Computed values

We ran r²SCAN+rVV10 on polar orthorhombic ZrO2 (space group 29) with cation-site Ni at 3.12% and compensating O vacancies on 1.56% of the O sublattice (zero external stress, random alloy modelled by one Zr31NiO63 SQS) and found that its effective CN of Ni is 4.8, its mean Ni bond length is 2.038 angstrom, its effective CN of Zr is 6.6, its mean Zr bond length is 2.142 angstrom, its effective CN of O is 3.4 and its mean O bond length is 2.139 angstrom.